formula; space group; system; theory; mean distance to the nearest neighbour [Å]; distance between the film's outermost nuclei [Å]; shortest distance between two atoms [Å]
dibarium nitride; R-3m; (11-20) face, slab thickness = 7.9 Å; PBEsol; 2.494; 6.357; 2.480
ordered Cd0.4Zn0.6S0.8Te0.2; R3m; (11-20) face, slab thickness = 8.1 Å; PBE; 2.393; 7.636; 2.276
ordered Al0.75In0.25As0.25Sb0.75; R3m; (11-20) face, slab thickness = 8.7 Å; PBEsol; 2.572; 7.701; 2.434
diiron silicide; I4/mmm; (0 0 1) face, slab thickness = 8.8 Å; PBEsol; 2.363; 7.318; 2.347